DFT results

* 4H-SiC, Au dopant on a Si site, hexagonal Si position in the 4H lattice, charge q = -1, 2 unpaired e⁻, free-carrier scattering omitted, defects at 1E20/cm3: PBEsol (partly with r2SCAN force constants) + T-matrix and Boltzmann transport (remark: the same calculation in r2SCAN missed its lab check on dopants that give free carriers; the defect's scattering is probably a little low; leaves out scattering by the defect's spin or reorientation; from a small supercell, whose images affect the defect strongly; rough, as its distortion may be an artifact of one k-point; the force constants are rough; sensitive to a small gap between the defect's levels) κ_L (⊥ c, 300 K) 97.8 W m-1 K-1, lattice contribution to the thermal conductivity in the c direction at 300 K 90.8 W m-1 K-1